Simulation summary

PET-OMat-S (machine-learned potential) run on CoNiZn2 (P4/mmm) finished: lowest optical phonon at the zone centre (negative if imaginary) = 151.5 cm⁻¹
r2SCAN meta-GGA run on monoclinic Pb2Mn2S3Te (Pm) (remark: not the ground state) finished: formation energy = -0.71 eV per atom